Formula  Symmetry  Method  Remark  Energy of mixing from PtSn2 and PtAl2 in the Fm-3m structure [meV/atom]
SnAlPt  F-43m, cubic  TPSS  doubtful: it includes the strain energy of another functional's geometry  15.68